When Re3BeAlSi4 (P4/nmm) is calculated with r²SCAN, the enthalpy of formation is -0.45 eV per atom. We ran an optimally tuned hybrid with spin-orbit coupling on Pb2SeBr2 (P-3m1) and found that its calculated energy band gap is 1.68 eV. We ran r²SCAN on the Zr-Zn-Ga compound ZrZnGa2 (P4/mmm) and found that its calculated density is 7.44 g/cm3, its crystal binding energy relative to isolated atoms is 3.74 eV per atom and its electronic DOS g(E_F) is 0.223 per eV per atom. When LiMgF3 (R3c) is calculated with r²SCAN (remark: without LO-TO splitting), the highest phonon wavenumber at q = 0 (without LO–TO splitting) is 484 cm^-1.